Simulation summary

[r2SCAN with HSE06 band edges] Mg3MoN4 in Pmn21, Mo on N's site, site 2a at 0 0.83 0.14 (remark: further charges may be stable): zero-phonon line energy E_ZPL for capture of a hole by the defect with charge +1 = 2.57 eV, relaxation energy E_rel (hole capture, initial charge +1) = 0.62 eV, PL band maximum ħω_max for radiative capture of a VBM hole in charge state +1 = 1.95 eV, emission linewidth at room temperature for hole capture by the +1 charge state = 0.47 eV
[r2SCAN+rVV10 with HSE06 band edges] Zn3TeSe2 in Cc, no. 9, Al atom occupying a Zn lattice site (AlZn), site 4a at 0 0.08 0, in the growth that favours it most: defect formation energy ΔH_D,q (q = +1, E_F = E_V) = -1.08 eV, defect formation energy ΔH_D,q (q = 0, E_F = E_V) = 1.17 eV, defect formation energy ΔH_D,q (q = -1, E_F = E_V) = 3.90 eV